First-principles data

Calculations on the etch step *TiCl3 + HCl(g) → *TiCl3-Cl + H (on 1 Cl) (HCl splitting its H-Cl bond; once the site has reacted with 3 HCl) on adsorbate-free anatase TiO2(001) (periodic surface cell, 1.28 nm² in area) with r²SCAN+rVV10 (remark: the saddle covers only a later part of the step; the surface is metastable, as it has a lower form) yield an interatomic Ti-Cl distance in the activated complex (bond made by the reaction) of 2.70 angstrom, a Cl-H separation at the saddle point (bond broken in the reaction) of 1.35 angstrom and a lower-bound estimate of the imaginary harmonic frequency at the transition state of 60 cm^-1.